Calculated properties

crystal, space group, theory, remark, result
Sr4Ca3Ag2, C2/m, DFT (r2SCAN), -, stiffness matrix element C46 -0.9 GPa
Sr3GeSe4, Pmn2_1, r2SCAN+rVV10, -, stiffness matrix element C44 15.3 GPa; stiffness matrix element C55 11.4 GPa; stiffness matrix element C66 13.7 GPa
Ru2B3, P6_3/mmc, DFT (r2SCAN), -, stiffness matrix element C11 496 GPa; stiffness matrix element C12 206 GPa; stiffness matrix element C13 167 GPa; stiffness matrix element C33 839 GPa; stiffness matrix element C44 203 GPa
CrTi2Te6, C2/m, r2SCAN+rVV10, -, stiffness matrix element C44 20.4 GPa; stiffness matrix element C55 12.7 GPa; stiffness matrix element C66 22.1 GPa; stiffness matrix element C15 4.4 GPa; stiffness matrix element C25 2.7 GPa; stiffness matrix element C35 8.8 GPa
La3AsS2, Immm, r2SCAN+rVV10, -, stiffness matrix element C44 27.9 GPa; stiffness matrix element C55 85.3 GPa; stiffness matrix element C66 28.9 GPa
KFeHBP2O9, P-1, r2SCAN+U, -, stiffness matrix element C11 140 GPa; stiffness matrix element C12 39.5 GPa; stiffness matrix element C13 43.1 GPa; stiffness matrix element C22 81.7 GPa; stiffness matrix element C23 60.7 GPa; stiffness matrix element C33 139 GPa
La2Fe5B4, Fmmm, DFT (r2SCAN), -, stiffness matrix element C44 101 GPa; stiffness matrix element C55 110 GPa; stiffness matrix element C66 56.5 GPa
chopinite Mg3(PO4)2, -, DFT (r2SCAN), -, stiffness matrix element C46 -13.7 GPa
InSiS3, C2/m, r2SCAN+rVV10, -, stiffness matrix element C46 -2.8 GPa
Ba3SrY2Sb2O12, R3, DFT (r2SCAN), -, stiffness matrix element C15 8.2 GPa
Sc2C, Cmcm, DFT (r2SCAN), elastically unstable, stiffness matrix element C44 77.6 GPa; stiffness matrix element C55 56.3 GPa; stiffness matrix element C66 -38.4 GPa
Hf2TiNiIr2Al3, Amm2, DFT (r2SCAN), -, stiffness matrix element C44 83.7 GPa; stiffness matrix element C55 115 GPa; stiffness matrix element C66 118 GPa